DFT results

H-decorated Cu_In defect in the near-interface region of a-Al₂O₃ on bixbyite In₂O₃(001), depth into In₂O₃ (bixbyite) from interface 1: 3.7 Å by HISS (remark: one site in one model; the same calculation in HSE06 missed its lab check) => transition level above valence band of bixbyite In2O3 (+1/0) 1.19 eV